Computed values

compound & space group & case & method & remark & result \\
\hline
YbSbO$_{4}$ & No. 141 & - & mBJ & - & electron effective mass m* 0.49 m0 \\
Ti4CN3 & Cmmm & +1.6% uniaxial strain along [010], other dimensions held & r2SCAN & - & computed energy gap 0.0 eV \\
ZrCoGe & Pnma & +2% uniaxial strain along [010] & r2SCAN & - & volume 15 Å³ per atom \\
MnRuBr$_{6}$ & No. 12 & - & PBEsol+DMFT & - & highest long-lived on-site d-electron moment in the paramagnetic (PM) phase 4.808 μB; max. d-shell μ$_{inst}$ 4.827 μB \\
Ba$_{2}$BiI & No. 166 & - & PBEsol & - & formation energy per atom -1.4 eV per atom \\
Ca$_{2}$La$_{2}$Pd$_{2}$CuAg & No. 8 & P = 1.5 GPa & MACE-MPA-0 (machine-learned potential) & - & volume 25 Å³ per atom \\
CeBiTe & P4/nmm & - & r2SCAN & - & DOS within ~0.2 eV of E$_{F}$ 1.741 states/eV per atom; spin polarization around the Fermi energy 95.94 %; largest single-site spin moment (m$_{max}$) 0.945 μB \\
FeCoPtAu$_{5}$ & No. 25 & - & PBEsol & - & DOS within ~0.2 eV of E$_{F}$ 0.609 states/eV per atom; spin polarization around the Fermi energy -53.49 %; largest single-site spin moment (m$_{max}$) 3.017 μB \\
RhCo$_{3}$Ni$_{2}$Ga$_{6}$ & No. 139 & (110) plane strained biaxially by -1.5% & PBEsol & - & spin polarization around the Fermi energy -0.17 %; largest single-site spin moment (m$_{max}$) 0.303 μB; strain-induced change in total energy 1.574 meV/atom; avg. in-plane stress (+ = tension) -0.498 GPa \\
TiFe$_{2}$Cd & No. 123 & - & rVV10 & doubtful & c$_{12}$ 82.40 GPa; c$_{13}$ 123.9 GPa; c$_{33}$ 159.4 GPa; c$_{44}$ 110.1 GPa; largest single-site spin moment (m$_{max}$) 1.574 μB; magnetocrystalline anisotropy per atom (positive favours an easy axis over an easy plane) 0.104 meV/atom \\
Na5NpO6 & C2/m & +1.5% biaxial strain in the (100) plane & PBEsol+D3(BJ)+SOC & - & computed lowest direct band-gap energy E$_{dir}$ 1.079 eV \\
Ca$_{6}$SiGeO$_{2}$ & No. 123 & - & HSE06 & - & compression modulus 64 GPa \\